We ran MS-B86bl on a neutral Si antisite on the Sb site in Sc₅Si₂Sb (Fmmm, No. 69) (32-atom cell, chemical potentials of the pure elements) (remark: doubtful: it includes the strain energy of another functional's geometry) and found that its formation energy is 0.56 eV. When a neutral Al antisite on the Si site in La₃AuAl₃Si₂ (P31m, No. 157) (27-atom cell, chemical potentials of the pure elements) is calculated with r2SCAN, the formation energy is 0.50 eV. When a neutral H interstitial defect in Cd₈S₇Se (R3m, No. 160) (48-atom cell, chemical potentials of the pure elements) is calculated with r²SCAN+SOC (remark: doubtful: it includes the strain energy of another functional's geometry), the formation energy is 1.98 eV. When a neutral Al vacancy (site 1 of 3) in Al6PAs5 (C2) (48-atom cell, from the pure elements) is calculated with SevenNet-l3i5 (machine-learned potential), the formation energy is 2.43 eV. We ran PET-OMat-S (machine-learned potential) on a neutral Pt vacancy (next to 3 Se and 3 Te) in a sheet of Pt3Se4Te2 (27-atom cell, from the pure elements) and found that its formation energy is 2.62 eV. When a neutral Ca-on-Ba antisite in BaCa3Pd (I4mm) (25-atom cell, from the pure elements) is calculated with HSE06 (remark: doubtful: it includes the strain energy of another functional's geometry), the formation energy is -0.01 eV. We ran LDA on a neutral Ga antisite on the Rh site in RhCoZnGa (F4̄3m, No. 216) (32-atom cell, chemical potentials of the pure elements) (remark: doubtful: it includes the strain energy of another functional's geometry) and found that its formation energy is 1.36 eV. When a neutral Au antisite on the Al site in MgScAu₄Al₂ (R3̄m, No. 166) (32-atom cell, chemical potentials of the pure elements) is calculated with r2SCAN, the formation energy is 0.12 eV.